Computed values

Formula, Symmetry, System, Method, Result
Ag5CuPt2O8, C2/m, transition: Néel, r²SCAN linear response, linear-response magnon bandwidth W 238 meV
KCl7, P21/m, -, DFT (r2SCAN), V/N 30.2 A^3/atom